DFT results

r2SCAN+rVV10 run on Tl3TaSe4 (I-43m) finished: conduction-band density of states effective mass = 2.79 m_0, valence-band DOS effective mass = 3.45 m_0, minimum energy separation to the next conduction band for states near the CBM = 0.00 eV, minimum directional electron effective mass = 0.80 m_0, maximum directional electron effective mass = 0.80 m_0, splitting between the spin-up and spin-down conduction band minima = 0.00 eV
a calculation of effective masses (r2SCAN on HSE06's structure, without spin-orbit coupling) run on chalcopyrite-type CuPN2 finished: conduction-band density of states effective mass = 0.42 m_0, valence-band DOS effective mass = 8.61 m_0, mean hole effective mass mh* = 4.01 m_0, minimum energy separation to the next conduction band for states near the CBM = 0.23 eV, minimum directional electron effective mass = 0.37 m_0, maximum directional electron effective mass = 0.55 m_0
r2SCAN+rVV10 run on Tl2PbCr2O8 (R-3m) finished: conduction-band density of states effective mass = 3.91 m_0, valence-band DOS effective mass = 5.53 m_0, minimum energy separation to the next conduction band for states near the CBM = 0.00 eV, minimum directional electron effective mass = 1.29 m_0, maximum directional electron effective mass = 9.79 m_0, splitting between the spin-up and spin-down conduction band minima = 0.00 eV
r2SCAN+rVV10 run on NaScSnO4 (Pmc21) finished: conduction-band density of states effective mass = 0.41 m_0, valence-band DOS effective mass = 8.22 m_0, minimum energy separation to the next conduction band for states near the CBM = 0.87 eV, minimum directional electron effective mass = 0.37 m_0, maximum directional electron effective mass = 0.47 m_0, splitting between the spin-up and spin-down conduction band minima = 0.00 eV
a calculation of effective masses (r2SCAN on HSE06's structure, without spin-orbit coupling) run on SrCu2SiS4 (P3121) finished: conduction-band density of states effective mass = 0.57 m_0, valence-band DOS effective mass = 1.98 m_0, mean hole effective mass mh* = 1.62 m_0, minimum energy separation to the next conduction band for states near the CBM = 0.00 eV, minimum directional electron effective mass = 0.43 m_0, maximum directional electron effective mass = 0.57 m_0
r2SCAN run on Ba3In2O6 (I4/mmm) finished: conduction-band density of states effective mass = 0.41 m_0, valence-band DOS effective mass = 2.25 m_0, minimum energy separation to the next conduction band for states near the CBM = 1.56 eV, minimum directional electron effective mass = 0.31 m_0, maximum directional electron effective mass = 0.84 m_0, splitting between the spin-up and spin-down conduction band minima = 0.00 eV
r2SCAN run on Zn3SeS2 (Cc) finished: conduction-band density of states effective mass = 0.17 m_0, valence-band DOS effective mass = 1.41 m_0, minimum energy separation to the next conduction band for states near the CBM = 1.05 eV, minimum directional electron effective mass = 0.18 m_0, maximum directional electron effective mass = 0.18 m_0, splitting between the spin-up and spin-down conduction band minima = 0.00 eV
r2SCAN run on BaSeO3 (P21/m) finished: conduction-band density of states effective mass = 2.27 m_0, valence-band DOS effective mass = 3.71 m_0, minimum energy separation to the next conduction band for states near the CBM = 0.30 eV, minimum directional electron effective mass = 1.06 m_0, maximum directional electron effective mass = 2.46 m_0, splitting between the spin-up and spin-down conduction band minima = 0.00 eV
r2SCAN run on Mg2HgS3 (Fdd2) finished: conduction-band density of states effective mass = 0.27 m_0, valence-band DOS effective mass = 2.27 m_0, minimum energy separation to the next conduction band for states near the CBM = 0.92 eV, minimum directional electron effective mass = 0.25 m_0, maximum directional electron effective mass = 0.30 m_0, splitting between the spin-up and spin-down conduction band minima = 0.00 eV
r2SCAN+rVV10 run on Ag2ZnSnS4 (I-42m) finished: conduction-band density of states effective mass = 0.15 m_0, valence-band DOS effective mass = 1.78 m_0, minimum energy separation to the next conduction band for states near the CBM = 2.09 eV, minimum directional electron effective mass = 0.14 m_0, maximum directional electron effective mass = 0.22 m_0, splitting between the spin-up and spin-down conduction band minima = 0.00 eV
r2SCAN+rVV10, without spin-orbit coupling, at 300 K run on LiAlGeSe4 (I-4) finished: conduction-band density of states effective mass = 0.53 m_0, valence-band DOS effective mass = 8.98 m_0
a calculation of effective masses (r2SCAN on HSE06+D3's structure, without spin-orbit coupling) run on In4Sb2S9 (P21/m) finished: conduction-band density of states effective mass = 1.10 m_0, valence-band DOS effective mass = 4.57 m_0, mean hole effective mass mh* = 2.28 m_0, minimum energy separation to the next conduction band for states near the CBM = 0.04 eV, minimum directional electron effective mass = 0.21 m_0, largest principal electron effective mass (r²SCAN) = 2.24 m_0
r2SCAN+rVV10 run on ilmenite-type ZnMnO3 finished: conduction-band density of states effective mass = 4.97 m_0, valence-band DOS effective mass = 4.87 m_0, minimum energy separation to the next conduction band for states near the CBM = 0.17 eV, minimum directional electron effective mass = 1.86 m_0, maximum directional electron effective mass = 2.72 m_0, splitting between the spin-up and spin-down conduction band minima = 0.08 eV
r2SCAN run on ordered CuBSe1.5S0.5 (C2) finished: conduction-band density of states effective mass = 0.46 m_0, valence-band DOS effective mass = 0.67 m_0, minimum energy separation to the next conduction band for states near the CBM = 0.91 eV, minimum directional electron effective mass = 0.37 m_0, maximum directional electron effective mass = 0.72 m_0, splitting between the spin-up and spin-down conduction band minima = 0.00 eV
r2SCAN+rVV10 run on ZnTiNb2O8 (P2) finished: conduction-band density of states effective mass = 8.06 m_0, valence-band DOS effective mass = 5.40 m_0, minimum energy separation to the next conduction band for states near the CBM = 0.10 eV, minimum directional electron effective mass = 1.41 m_0, maximum directional electron effective mass = 28.64 m_0, splitting between the spin-up and spin-down conduction band minima = 0.00 eV
r2SCAN+rVV10 run on CsSmCdSe3 (Cmcm) finished: conduction-band density of states effective mass = 0.96 m_0, valence-band DOS effective mass = 1.28 m_0, minimum energy separation to the next conduction band for states near the CBM = 0.14 eV, minimum directional electron effective mass = 0.30 m_0, maximum directional electron effective mass = 1.05 m_0, splitting between the spin-up and spin-down conduction band minima = 0.00 eV
r2SCAN+rVV10, without spin-orbit coupling, at 300 K run on CdGa4As4S (R3m) finished: conduction-band density of states effective mass = 0.07 m_0, valence-band DOS effective mass = 1.18 m_0
r2SCAN+rVV10, without spin-orbit coupling, at 300 K run on BaAgTeF (P4/nmm) finished: conduction-band density of states effective mass = 0.31 m_0, valence-band DOS effective mass = 2.45 m_0
r2SCAN+rVV10 run on Cs2Zn3SnP4 (Ibam) finished: conduction-band density of states effective mass = 0.47 m_0, valence-band DOS effective mass = 1.09 m_0, minimum energy separation to the next conduction band for states near the CBM = 1.03 eV, minimum directional electron effective mass = 0.18 m_0, maximum directional electron effective mass = 4.33 m_0, splitting between the spin-up and spin-down conduction band minima = 0.00 eV
r2SCAN run on SnIrSe (P21/c) finished: conduction-band density of states effective mass = 2.59 m_0, valence-band DOS effective mass = 0.62 m_0, r2SCAN-calculated average mh* = 0.40 m_0, minimum energy separation to the next conduction band for states near the CBM = 0.42 eV, minimum directional electron effective mass = 1.89 m_0, maximum directional electron effective mass = 2.55 m_0
r2SCAN+rVV10 run on CaInO2Cl (C2/m) finished: conduction-band density of states effective mass = 0.42 m_0, valence-band DOS effective mass = 14.46 m_0, minimum energy separation to the next conduction band for states near the CBM = 2.80 eV, minimum directional electron effective mass = 0.37 m_0, maximum directional electron effective mass = 0.52 m_0, splitting between the spin-up and spin-down conduction band minima = 0.00 eV
r2SCAN+rVV10 run on wurtzite GaN finished: conduction-band density of states effective mass = 0.19 m_0, valence-band DOS effective mass = 2.41 m_0, minimum energy separation to the next conduction band for states near the CBM = 2.40 eV, minimum directional electron effective mass = 0.18 m_0, maximum directional electron effective mass = 0.20 m_0, splitting between the spin-up and spin-down conduction band minima = 0.00 eV; vs observed: electron mass = 0.2 m_e (wurtzite, at band edge)
r2SCAN+rVV10 run on Bi(N3)3 (P-1) finished: conduction-band density of states effective mass = 2.67 m_0, valence-band DOS effective mass = 1.41 m_0, minimum energy separation to the next conduction band for states near the CBM = 0.53 eV, minimum directional electron effective mass = 0.45 m_0, maximum directional electron effective mass = 14.66 m_0, splitting between the spin-up and spin-down conduction band minima = 0.00 eV
a calculation of effective masses (r2SCAN on HSE06's structure, without spin-orbit coupling) run on Li10SiP2S12 (P42mc) finished: conduction-band density of states effective mass = 0.57 m_0, valence-band DOS effective mass = 6.43 m_0, mean hole effective mass mh* = 5.66 m_0, minimum energy separation to the next conduction band for states near the CBM = 0.40 eV, minimum directional electron effective mass = 0.59 m_0, maximum directional electron effective mass = 0.59 m_0
r2SCAN run on RbBiSiS4 (P21/c) finished: conduction-band density of states effective mass = 0.97 m_0, valence-band DOS effective mass = 5.33 m_0, minimum energy separation to the next conduction band for states near the CBM = 0.00 eV, minimum directional electron effective mass = 0.44 m_0, maximum directional electron effective mass = 4.24 m_0, splitting between the spin-up and spin-down conduction band minima = 0.00 eV
r2SCAN+rVV10 run on wurtzite-derived BeSiN2 finished: conduction-band density of states effective mass = 0.78 m_0, valence-band DOS effective mass = 2.49 m_0, minimum energy separation to the next conduction band for states near the CBM = 0.22 eV, minimum directional electron effective mass = 0.36 m_0, maximum directional electron effective mass = 0.59 m_0, splitting between the spin-up and spin-down conduction band minima = 0.00 eV
a calculation of effective masses (r2SCAN on HSE06's structure, without spin-orbit coupling) run on LaLu3S6 (P21/m) finished: conduction-band density of states effective mass = 0.77 m_0, valence-band DOS effective mass = 0.79 m_0, mean hole effective mass mh* = 0.63 m_0, minimum energy separation to the next conduction band for states near the CBM = 0.65 eV, minimum directional electron effective mass = 0.42 m_0, maximum directional electron effective mass = 1.37 m_0
r2SCAN run on monoclinic SrAl2O4 finished: conduction-band density of states effective mass = 0.44 m_0, valence-band DOS effective mass = 5.71 m_0, minimum energy separation to the next conduction band for states near the CBM = 1.91 eV, minimum directional electron effective mass = 0.43 m_0, maximum directional electron effective mass = 0.46 m_0, splitting between the spin-up and spin-down conduction band minima = 0.00 eV
r2SCAN run on Ga3SiCN3 (Pm) finished: conduction-band density of states effective mass = 0.26 m_0, valence-band DOS effective mass = 1.15 m_0, minimum energy separation to the next conduction band for states near the CBM = 1.66 eV, minimum directional electron effective mass = 0.23 m_0, maximum directional electron effective mass = 0.28 m_0, splitting between the spin-up and spin-down conduction band minima = 0.00 eV
r2SCAN run on NaTlO2 (R-3m) finished: conduction-band density of states effective mass = 0.26 m_0, valence-band DOS effective mass = 5.51 m_0, r2SCAN-calculated average mh* = 2.82 m_0, minimum energy separation to the next conduction band for states near the CBM = 4.70 eV, minimum directional electron effective mass = 0.26 m_0, maximum directional electron effective mass = 0.29 m_0
r2SCAN+rVV10 run on BiScS3 (R3c) finished: conduction-band density of states effective mass = 4.43 m_0, valence-band DOS effective mass = 3.70 m_0, minimum energy separation to the next conduction band for states near the CBM = 0.00 eV, minimum directional electron effective mass = 0.56 m_0, maximum directional electron effective mass = 1.65 m_0, splitting between the spin-up and spin-down conduction band minima = 0.00 eV
r2SCAN+rVV10 run on Sr2Zn2As3 (C2/m) finished: conduction-band density of states effective mass = 0.52 m_0, valence-band DOS effective mass = 1.11 m_0, minimum energy separation to the next conduction band for states near the CBM = 0.25 eV, minimum directional electron effective mass = 0.19 m_0, maximum directional electron effective mass = 1.07 m_0, splitting between the spin-up and spin-down conduction band minima = 0.00 eV